Computed values

* SbPoBr in P3m1, No. 156: r²SCAN+rVV10 states at Fermi level with spin-orbit coupling 0.00 per eV per atom
* BaPt5Si12 in C2/m: r2SCAN states at Fermi level with spin-orbit coupling 0.16 per eV per atom
* Pd₂PtGe₂ in Cmc2₁, No. 36: r2SCAN states at Fermi level with spin-orbit coupling 0.30 per eV per atom
* BiSn₄Te₅ in I4/m, No. 87: r²SCAN+rVV10 states at Fermi level with spin-orbit coupling 0.27 per eV per atom